Hf0.5Zr0.5O2 in the polar orthorhombic (Pca2₁) phase with anion-site N (3.12%) and compensating vacancies on 1.56% of the O sites, coherently strained (111) film, 0% biaxial, disorder represented by one Hf16Zr16O61N2 quasirandom cell, single ferroelectric domain, 1-axis long, 3-axis parallel to the fluorite-referenced polarization by DFT-LDA (remark: not checked against measurements) -> d33,eff of a clamped film along the film normal -1.26 pm/V
wurtzite Zn0.67Mg0.33O with Sc on 8.33% of the cation sites and compensating vacancies on 4.17% of the cation sites, stress-free, one quasi-random Zn26Mg16Sc4O48 cell, single domain by DFT-LDA (remark: the same calculation in r2SCAN+rVV10 missed its lab check; functionals disagree widely) -> effective piezoelectric coefficient d33,f of a clamped film along c 21.68 pm/V
HfO2:(La,Mo) in the polar Pca2₁ phase, on 12.5% and 6.25% of cation sites respectively, mechanically free, single Hf26La4Mo2O64 SQS, monodomain, long axis as 1, polarization as 3, sign of P taken from the fluorite reference by r2SCAN+rVV10 (remark: not checked against measurements) -> effective piezoelectric coefficient d33,f of a clamped film along c -5.43 pm/V
Cd-doped wurtzite ZnO with Cd on 8.33% of cation sites, (0001) film, +3% epitaxial strain, one Zn44Cd4O48 SQS supercell, single-domain state by GGA-PBEsol (remark: the same calculation in r2SCAN+rVV10 missed its lab check; the gap is narrow, which makes responses unsure) -> d33,eff of a clamped film along the film normal 11.91 pm/V